Within HSEsol, VInF3 (0 1 0) in #12 (8.0 Å thick) is found to have an ionisation energy of 3.89 eV.

The (100) surface of Cs2TiBr5I in I4mm (15.3 Å film) was studied in HSE06 hybrid DFT, where its ionisation energy equals 6.75 eV.

RbAgHgTe2 (1 0 0) in #12 (6.9 Å thick) was studied in HSE06 hybrid DFT, where its ionisation energy equals 4.36 eV.

A 2D slab of InAlS3 in #36 (3-layer slab) was studied in DFT-LDA, where its ionisation energy equals 6.99 eV.

Within WC, a (10-10) film of Cs2CaCdI6 (about 7 Å thick, with Br for the outermost I) is found to have an ionisation energy of 5.42 eV.

Ag2SnTe3 (0 1 0) in #43 (13.5 Å thick) was studied in r2SCAN meta-GGA, where its ionisation energy equals 5.17 eV.

BeCdO2 (1 1 0) in #122 (4.9 Å thick) was studied in optB86b-vdW, where its ionisation energy equals 5.87 eV.

KTlCu2Cl4 (1 0 0) in #23 (11.0 Å thick) was studied in N12, where its ionisation energy equals 5.84 eV.

BaVS3 (1 1 0) in #20 (17.2 Å thick) was studied in HSE06 hybrid DFT (remark: doubtful: the result may have an error that comes from the set-up or the analysis), where its ionisation energy equals 4.80 eV.

The (010) surface of YbNiC2 in Amm2 (4.5 Å film) was studied in mBEEF (remark: 4f levels left out), where its ionisation energy equals 4.25 eV.

Within r2SCAN+D3(BJ), a sheet of SnPtS3Se in Cm (3 layers) (remark: doubtful) is found to have an ionisation energy of 6.50 eV.

A 2D slab of Ac2SiBr2 in #164 (3-layer slab) was studied in rVV10, where its ionisation energy equals 4.77 eV.

Within DFT-LDA, GaAl3AsSb3 (11-20) in #156 (4.3 Å thick) is found to have an ionisation energy of 5.51 eV.

Within r2SCAN meta-GGA, KBaSb (1 1 0) in #216 (14.4 Å thick) is found to have an ionisation energy of 3.10 eV.

The (11-20) surface of BaTiF6 in R-3m (14.8 Å film) was studied in vdW-DF-cx, where its ionisation energy equals 8.89 eV.

Within DFT (PBEsol), Li4OBr2 (1 0 0) in #139 (5.8 Å thick) is found to have an ionisation energy of 5.63 eV.

Ga5AlN3Sb3 (0 1 0) in #8 (16.7 Å thick) was studied in r2SCAN+D3(BJ)+SOC, where its ionisation energy equals 4.83 eV.

CsO3Br (11-20) in #160 (9.7 Å thick) was studied in MS1, where its ionisation energy equals 6.61 eV.

Within r2SCAN meta-GGA, Cd3Zn2S2Te3 (11-20) in #160 (6.4 Å thick) is found to have an ionisation energy of 5.71 eV.

Rb4OBr2 (0 0 1) in #139 (8.5 Å thick) was studied in r2SCAN meta-GGA, where its ionisation energy equals 2.38 eV.

The (110) surface of Hg2SeTe in Pmn21 (12.0 Å film) was studied in PBEsol+D3(BJ), where its ionisation energy equals 5.39 eV.

A thin (11-20)-oriented layer of RbBS2 (≈8 Å thick, Rb → Cs substitution at the outermost Rb sites) was studied in DFT (PBEsol), where its ionisation energy equals 3.87 eV.

Within DFT (PBEsol), Hg2ZnSTe2 (1 0 0) in #119 (4.3 Å thick) is found to have an ionisation energy of 5.07 eV.

The (100) surface of AuInTe2 in P21 (20.5 Å film) was studied in r2SCAN meta-GGA, where its ionisation energy equals 5.28 eV.

Within TASK, the (010) surface of MgCd3SSe3 in Cm (6.4 Å film) is found to have an ionisation energy of 6.18 eV.

Within HISS, MgPbSSe (11-20) in #187 (4.0 Å thick) is found to have an ionisation energy of 6.09 eV.

Within HISS, As substituting for Se (site 3 of 3) in a sheet of In4Se3S (1 in 12) (remark: doubtful) is found to have an ionisation energy of 6.66 eV.

Within r2SCAN+D3(BJ)-ATM, tetragonal double perovskite Ba2YTaO6 (1 0 0) (8.9 Å thick) is found to have an ionisation energy of 5.77 eV.

Within r2SCAN meta-GGA, KTl2Br3 (0 1 0) in #71 (13.1 Å thick) is found to have an ionisation energy of 5.62 eV.

Within HSE06 hybrid DFT, In2Se (1 0 0) in #12 (9.1 Å thick) is found to have an ionisation energy of 4.09 eV.

Within HSE06 hybrid DFT, a thin (001)-oriented layer of ScAlN2 (approximately 8 Å thick, {100} in cubic notation, with gallium replacing the outermost scandium) is found to have an ionisation energy of 5.24 eV.

Within HSE06 hybrid DFT, a thin (11-20)-oriented layer of Sr2AsI (thickness: approx. 9 Å, indexing: ordered cell, substitution: P for outermost As) is found to have an ionisation energy of 3.75 eV.